First-principles data

| Formula | Symmetry | Case | Theory | Remark | Result |
|---|---|---|---|---|---|
| hydroxylated α-Al2O3(0001) slab carrying 15.3 bridging OH groups per square nanometer of surface | - | surface O atom (bonded to H and Al, and to Ge of the adsorbate; donating an H bond to O; 0.2 Å above the adsorbate-free surface's top heavy atom) beside intact adsorbed GeF4, adsorbed at an areal density of 0.73/nm² | r²SCAN+rVV10 | - | oxygen–hydrogen bond length 1.01 angstrom; oxygen–aluminum bond length 1.96 angstrom; r(O_surf–Ge_ads) 1.83 angstrom; H···O distance of the donated hydrogen bond 1.73 angstrom |
| SiH2I2 adsorbed on Si-terminated CoSi2(111) precovered with 4.0 (Cp) per nm² | - | 1.49 nm² cell | rev-vdW-DF2 | - | max. I-Si bond length (adsorbate) 2.47 angstrom; max. Si-H bond length (adsorbate) 1.49 angstrom |
| Xe + W system (two neutral atoms in free space) | - | lowest-energy state found, zero impact parameter, as a function of c.m. collision energy | scalar-relativistic LDA | not checked against measurements; lacks spin-orbit coupling, which matters here | distance of closest approach r_0 at E = 1 eV 2.346 angstrom; distance of closest approach r_0 at E = 3 eV 2.107 angstrom; distance of closest approach r_0 at E = 10 eV 1.843 angstrom; distance of closest approach r_0 at E = 30 eV 1.582 angstrom; distance of closest approach r_0 at E = 100 eV 1.280 angstrom |
| clean TiN(100) | - | reaction [C5H4N]* + Hf(NMe2)4 → NMe2* + [C5H4N]Hf(NMe2)3* (Hf(NMe2)4 = tetrakis(dimethylamido)hafnium) at a full inhibitor layer of pyridine (bound by pyridine → C5H4N* + ½ H2; 4.5 per nm²), less one molecule per cell,, at a gas pressure of 10 Pa, in a 1.78 nm² simulation cell | transition-state theory on optB88-vdW//r²SCAN+rVV10 | not checked against measurements; from a constrained structure, not a true saddle; its electronic state is in doubt; the final products' energy is unknown; with estimated vibrations | log10 of the site-normalised net rate (s⁻¹) at 150 °C, parallel reactions not considered -37.2; log10 of the site-normalised net rate (s⁻¹) at 250 °C, parallel reactions not considered -31.6; log10 of the site-normalised net rate (s⁻¹) at 350 °C, parallel reactions not considered -27.7 |
| unimolecular gas-phase decomposition of Mo(CO)3(NH3) to Mo(CO)3 + NH3 | - | - | PBE0-D3(BJ)//ωB97X-D3(BJ) | not checked against measurements | bond dissociation energy at 0 K 1.29 eV |
| 4H-carborundum | - | interstitial Ag (Ag_i) diffusion, path: the lowest for long-range travel within one plane, charge +1 | r²SCAN | not checked against measurements | activation energy for migration 0.46 eV |
| zircon-type hafnium(IV) silicate | - | F at an interstitial site (F_i) | DD-RSH-CAM | a lower state may be missing; this method missed its lab check | lowest stable charge state q -1 e |
| gas-phase ion-pair formation e⁻ + ZrMeF → ZrMe⁺ + F⁻ + e⁻ | - | - | ωB97M-V//ωB97X-D3(BJ) | not checked against measurements; a ground state's spin is unsure | thermochemical threshold at 0 K 9.52 eV |
| reaction Rh(cod)(Cp)* + O* → Rh(cyclo[CH2CH2CHCHCH2CHCHCH])(Cp)* + OH* on Rh(111) | - | cod: 1,5-cyclooctadiene | optB88-vdW//rev-vdW-DF2 | the same calculation in rev-vdW-DF2 missed its lab check; DFT didn't follow the whole path | E_act vs. separately adsorbed reactants 1.36 eV |
| alpha-quartz SiO2 | P3221 | N on O's site next to interstitial F, charge +1, spin 1/2, about C1 symmetry, nucleus: Si with 3 O at 1.58 to 1.59 Å and 1 N at 1.85 Å, 1.85 Å from the atom with the most spin | PBEsol on HSE06 geometries | the isotropic part lacks core polarization | isotropic hyperfine constant a(²⁹Si) 20.5 MHz; b(²⁹Si) (A∥ = a + 2b) 0.11 MHz |
| gas-phase reaction Mg(OiPr)2 + NH3 → Mg(NH2)(OiPr) + iPrOH | - | - | transition-state theory on ωB97M-V//PBE0-D3(BJ) | not checked against measurements; the saddle lies below the separated products; the reactants first form a complex; the barrier from the reactants' complex may be much higher | log10 of the rate per molecule in s⁻¹ at a co-reactant partial pressure of 100 Pa and 200 °C 2.6; log10 of the rate per molecule in s⁻¹ at a co-reactant partial pressure of 100 Pa and 300 °C 3.7; log10 of the rate per molecule in s⁻¹ at a co-reactant partial pressure of 100 Pa and 400 °C 4.6 |
| V_O near the a-HfO2/a-InGa3Zn2O8 interface | - | d = 0.9 Å from interface 2 into a-HfO2, first shell 2 Hf / 1 Zn | HISS | one site in one model; one charge is only metastable; not converged with the cell's size; a lower structure may be missing; the same calculation in HSE06 missed its lab check | (+2/+1) charge transition level above the a-InGa3Zn2O8 VBM 4.48 eV; (+2/0) charge transition level above the a-InGa3Zn2O8 VBM 4.04 eV |